Calculated properties

Calculations on Ga2Te2ClBr (#1) (ordered variant in P1) with r2SCAN+D4 yield a ΔHf of -0.8 eV atom⁻¹. With DFT-PBEsol, we obtain for Hf2MgB6 (#191) a ΔHf of -0.7 eV atom⁻¹. With DFT (LDA), we obtain for Al2Ga4P3As3 (#6) (remark: doubtful: it includes the strain energy of another functional's geometry) a ΔHf of -0.4 eV atom⁻¹. With DFT-HSE06, we obtain for Sn6PdCu (#148) a ΔHf of 0.0 eV atom⁻¹. With DFT-r2SCAN, we obtain for CdZnSSe (P63mc) a ΔHf of -0.8 eV atom⁻¹. Calculations on Ga4MoVZr (#119) with r2SCAN+SOC yield a ΔHf of -0.4 eV atom⁻¹. Calculations on In6AgBa (#123) with PET-MAD-S 1.6 (machine-learned potential) yield a ΔHf of -0.4 eV atom⁻¹. With WC, we obtain for AlZn5Ag2 (#139) (initial structure: I4mm) (remark: doubtful: it includes the strain energy of another functional's geometry) a ΔHf of 0.0 eV atom⁻¹. With r2SCAN+D3(BJ), we obtain for V2WSe4Te2 (#156) (FM) (remark: doubtful: it includes the strain energy of another functional's geometry) a ΔHf of -0.6 eV atom⁻¹. Calculations on Sc4AsS4 (#87) with DFT-r2SCAN yield a ΔHf of -2.0 eV atom⁻¹. Calculations on Ta3W2Nb4 (#164) with DFT-PBEsol yield a ΔHf of 0.0 eV atom⁻¹. With DFT-PBEsol, we obtain for In3Cu (#221) a ΔHf of 0.2 eV atom⁻¹.